Calculated properties

Within DFT (r2SCAN), the (11-20) facet of Cr4V3 [R3m] (slab thickness = 4.0 Å) is found to have a N(E) within ~0.2 eV of E_F of 1.421 states/eV per atom.
Within evGW0@PBEsol, SnGa2CaO6 [R-3] is found to have a computed band gap of 5.51 eV.
An indium atom occupying a magnesium lattice site in Zn4Cu2Mg [I4/mmm] (1/4 substitution) was studied in DFT (PBEsol), where its substitution energy equals 0.79 eV.
RbCsS2 [Imm2] was studied in MACE-MPA-0 (machine-learned potential), where its G_Hill equals 5.40 GPa, its Hill-averaged Young's modulus equals 14.42 GPa, its Hill-averaged Poisson ratio equals 0.335, its polycrystalline longitudinal elastic wave velocity v_l equals 2.764 km s⁻¹, its polycrystalline transverse sound velocity equals 1.377 km s⁻¹ and its Debye characteristic temperature from elastic data equals 133.2 K.
Within DFT (PBEsol), an aluminum atom occupying a molybdenum lattice site in MoP (molybdenum phosphide) [P3m1] (1/18 substitution) is found to have a substitution energy of 2.40 eV.
A nitrogen atom occupying an oxygen lattice site (next to 1 P) in VY2PO8 [I-4m2] (1/24 substitution) was studied in hybrid DFT (HSE06), where its computed largest gap near E_F equals 2.561 eV, its computed E_gap (HOMO-LUMO) equals 2.561 eV, its M_tot per cell equals 1 μB and its largest single-site spin moment (m_max) equals 0.570 μB.
Within hybrid DFT (HSE06), a (10-10) film of Sr3PdSn3Bi2 (about 14 Å thick (on the ordered crystal's own axes), with Ca for the outermost Sr) (remark: doubtful) is found to have a work function Φ of 3.43 eV.
In2Se5 [I4/m] was studied in PET-MAD-S 1.6 (machine-learned potential), where its elastic stiffness c44 equals 9.86 GPa, its Hill-averaged Poisson ratio equals 0.208, its polycrystalline longitudinal elastic wave velocity v_l equals 2.787 km s⁻¹, its polycrystalline transverse sound velocity equals 1.692 km s⁻¹ and its Debye characteristic temperature from elastic data equals 182.7 K.
Within DFT (r2SCAN), IrRu9 [P-6m2] (remark: doubtful: the average over energy may be far from the value at the Fermi level itself, and can even change the other way) is found to have a N(E) within ~0.4 eV of E_F of 0.798 states/eV per atom.
Within SevenNet-0 (machine-learned potential), a neutral hafnium monovacancy (site 2 of 2) in Hf2CSn [R3m] (28-atom simulation cell, with respect to the elemental phases) is found to have a formation enthalpy of 3.70 eV.
Within hybrid DFT (HSE06), the (010) facet of CaP4 [P21/c] (slab thickness = 12.9 Å) is found to have an EA of 3.41 eV.
A neutral sulfur self-interstitial in SnNbS2Se2 [P-3m1] (24-atom simulation cell) was studied in r2SCAN+D3(BJ)+SOC, where its N(E) within ~0.4 eV of E_F equals 0.238 states/eV per atom.